Calculated properties

compound  symmetry  functional  remark  result
K3Sb  P63/mmc  DFT-LDA  doubtful  mh* (harmonic average over directions) 1.255 mₑ
tetragonal PbZn4S5  No. 119  r²SCAN  doubtful: it includes the strain energy of another functional's geometry  ΔHf -0.82 eV/atom
tetragonal PbSc2SnO6  No. 123  GGA-PBEsol  -  DOS at the Fermi level 0.629 states/eV per atom
K5PH2  P4/mmm  PBE+D3  -  cell volume per atom 32.7 Å³ per atom